First-principles data

According to r2SCAN+rVV10, rubidium strontium uranium sulfide (Rb3Sr2US6) (C2/m) has a CBM effective mass of 6.70 mₑ.
According to r2SCAN meta-GGA, ordered Mg0.5Zn0.5O (Pmc21) has a mean atoms-in-molecules (AIM) charge on Mg of 1.73 e, a mean atoms-in-molecules (AIM) charge on Zn of 1.26 e and a mean atoms-in-molecules (AIM) charge on O of -1.50 e.
According to r2SCAN meta-GGA, scandium palladium silicide (Sc2Pd3Si4) (Cmce) has an imaginary dielectric function ε2 (interband only) at 0.5 eV of 76, an imaginary dielectric function ε2 (interband only) at 0.75 eV of 36, an imaginary dielectric function ε2 (interband only) at 1 eV of 30, an imaginary dielectric function ε2 (interband only) at 1.25 eV of 30, an imaginary dielectric function ε2 (interband only) at 1.5 eV of 26 and an imaginary dielectric function ε2 (interband only) at 2 eV of 19.
According to r2SCAN meta-GGA, yttrium iridium palladium boride (Y2Ir3Pd2B4) (Fmmm) has a volume per atom of 14 Å³/atom.